Computed values

- kesterite-type Cu2ZnSnS4, -4.5% uniaxial strain along [001]: r2SCAN mean transverse strain ε_trans 1.802 %
- Cr3 Fe1 Mo2 [R-3m, no. 166], -3% uniaxial strain along [11-20]: r2SCAN mean transverse strain ε_trans 1.053 %